First-principles data

Q: What does MACE-MPA-0 (machine-learned potential) give for In$_{4}$AlGa$_{3}$P$_{8}$ [P3m1]?
A: The elastic constant C44 is 31.83 GPa, the highest zone-centre vibration of the computed cell is 389.7 cm⁻¹, the energy of mixing from InGaP2 and InAlP2 in the P3m1 structure is -1.423 meV/atom, the Poisson's ratio (Hill average) is 0.295, the Vickers hardness (empirical estimate) is 5.206 GPa and the longitudinal speed of sound in a polycrystal is 5.362 km/s.

Q: What does PET-MAD-S 1.6 (machine-learned potential) give for CuPt-ordered InGaSb$_{2}$ [R3m]?
A: The volume is 32.0 Å³ per atom.